DFT results

Crystal, Space group, Theory, G-modulus [GPa], Young's modulus [GPa]
Be4AlO4N, P1, r²SCAN, 137, 337